crystal & space group & system & theory & remark & result \\
\hline
the gas-phase protolysis Al(CH3CH(CH3)O)(CH3)2 + CH3SH → Al(CH3S)(CH3)2 + CH3CH(CH3)OH & - & - & ωB97M-V//ωB97X-D3(BJ) & - & enthalpy change of the reaction at 298 K 35.3 kJ mol⁻¹; reaction Gibbs free energy (T = 100 °C, p = 1 bar) 34.4 kJ mol⁻¹; reaction Gibbs free energy (T = 200 °C, p = 1 bar) 33.7 kJ mol⁻¹; reaction Gibbs free energy (T = 300 °C, p = 1 bar) 33.0 kJ mol⁻¹; reaction Gibbs free energy (T = 400 °C, p = 1 bar) 32.2 kJ mol⁻¹ \\
titanium aluminide & P4/mmm & L10 phase, relaxed shear along [11$\bar{2}$] on the (111) plane & r2SCAN & run without spin, though a magnetic state lies lower at the highest stress & volume strain ε$_{V}$ under 1.4% applied shear strain 0.0 %; volume strain ε$_{V}$ under 3.5% applied shear strain 0.0 %; volume strain ε$_{V}$ under 7% applied shear strain -0.1 %; volume strain ε$_{V}$ under 10.5% applied shear strain -0.1 % \\
amorphous GaZnO_x (Ga/Zn = 2/1) & - & Ga atom (bonded to 4 O; 3.76 Å from the defect) at interstitial H (charge +1; as a hydroxyl; nearest metals Ga at 2.3 Å, Ga at 2.4 Å, Ga at 2.6 Å, Zn at 2.6 Å and Zn at 3.0 Å) & r2SCAN & such values missed their lab check; a learned potential made the glass & quadrupole interaction constant C_Q of the ⁷¹Ga nucleus 17.5 MHz; η$_{Q}$ 0.75 \\
a free-standing (001) film of 6 cation layers cut from polar orthorhombic (Pca21) HfO2 & - & polar axis c, 1×2 cell, with 2 × (OH⁻ added on the positive face and H⁺ added on the negative face), doped with 1 Be for Hf and 1 O vacancy per 52 Å² cell, dopants in the outermost cation layer at the polarization's positive face & one-shot HSE06 on r2SCAN+rVV10 orbitals and geometries & the same calculation in r2SCAN+rVV10 missed its lab check; includes a lasting rearrangement of the host; includes a rearrangement of a face with the dopants in the middle & Be segregation energy relative to the film center, negative when favorable -0.253 eV per Be \\
the reaction HCOOH* → HCOO* + H* on Mo(321) precovered with 2.7 CH2CHCH2 per nm² & - & 1.11 nm² cell & harmonic transition-state theory on optB88-vdW//rev-vdW-DF2 & the same calculation in rev-vdW-DF2 missed its lab check on clean surfaces' barriers; any barrier to entering the layer is left out & log₁₀ of the reaction probability per gas-surface collision at 300 °C, without blocking by the layer 0.0 \\
reaction H2* → 2 H* on Si-terminated C54-TiSi2(111) precovered with 17.6 H per nm² & - & 1.36 nm² of surface per periodic cell & harmonic transition-state theory on r2SCAN+rVV10//rev-vdW-DF2 & the same calculation in rev-vdW-DF2 missed its lab check on clean surfaces' barriers; the surface itself rearranges; the layer has a lower arrangement that the search missed; the barrier may be too high, as the path starts above the reactants' lowest state; the layer rearranges into a higher form than its reference, and a lower one may exist; the search may have missed a lower arrangement of the layer; may include a further rebuilding of the surface; DFT didn't follow the whole path & log10 k$_{f}$(200 °C) in s⁻¹ 5.3; log10 k$_{f}$(300 °C) in s⁻¹ 6.3; log10 k$_{f}$(400 °C) in s⁻¹ 7.1; lg(k$_{rev}$/s⁻¹) at 300 °C, site-normalised, unit coverages 5.6 \\
amorphous In-Zn oxide (In:Zn = 1:3) & - & O atom (bonded to 1 In and 3 Zn; 3.51 Å from the defect) at an O vacancy holding one H (charge -1; as H on metal; the missing O was bonded to 1 In and 3 Zn; nearest metals Zn at 1.9 Å, Zn at 2.0 Å, Zn at 2.1 Å, In at 2.2 Å and Zn at 3.1 Å) & HSE06 on r2SCAN geometries & such values missed their lab check; a learned potential made the glass; it may ionize in a larger cell; metals trap two of the electrons, and in HSE06 such forms are almost never as stable as charge +1 & nuclear quadrupole coupling constant C_Q of ¹⁷O -2.05 MHz \\
attack of water that breaks the Si–Si bond of the SiGe cluster model SiF$_{3}$-Si(GeH$_{3}$)$_{3}$ in the aqueous phase & - & in neat water with 3 additional explicit waters, associative route & ωB97M-V/SMD//B3LYP-D4 & this method missed its lab check & ΔG‡ at 25 °C (maximum rise in G from the reactants or any prior minimum) 78.0 kJ mol⁻¹; log10 of the Eyring rate constant per bond (s⁻¹) in pure water at 25 °C -0.9 \\
antiparallel bilayer of GaSe-type AlSe on HfSe2 midway between AbC AccA and AbC BaaB stacking & - & stacking sequence read from the bottom up, capital letters denote anions, lattice-matched by strain & HSE06-D3(BJ) on r2SCAN+rVV10 geometries & not checked against measurements; sensitive to the layer spacing, which this method didn't relax & energy relative to AbC AccA stacking 27.52 meV per unit cell \\
F-43m InAs host with antimony incorporated at 1.56% of the arsenic lattice positions (2.8×10²⁰ cm⁻³) & - & periodically repeated neutral impurity, at the pure host's r2SCAN+rVV10 lattice constants, SOC not included & r2SCAN & the same calculation in HSE06 missed its lab check & calculated dopant-induced band-gap change ΔE$_{g}$ between host-derived band edges 0.004 eV \\
monoclinic ZrO2 & P21/c & N on O's site next to Y on Zr's site, charge +3, spin 1/2, on the O site with 3 Zr at a mean 2.09 Å, about C1 symmetry, nucleus: Zr with 7 O at 2.02 to 2.31 Å and 1 N at 2.62 Å, 2.62 Å from the atom with the most spin & PBEsol on HSE06 geometries & the isotropic part lacks core polarization & ⁹¹Zr anisotropic hyperfine coupling constant b (A∥ = a + 2b) -1.22 MHz \\
hydroxylated alpha-Al$_{2}$O$_{3}$ (0001) carrying 15.3 × 10¹⁴ bridging OH/cm² & - & band of the Al-O stretch of OH bonded to two Al (mixed with the bend of OH bonded to two Al; one mode per cell) at the reacting site after the step O-H* + SiPh(OMe)3 → O-SiPh(OMe)2* + MeOH, cell covering 1.4 square nanometres & r2SCAN+rVV10 & not checked against measurements; the product may have lower forms; less sure, as it couples to atoms that were held & infrared intensity per cell for polarization perpendicular to the surface 11 km/mol \\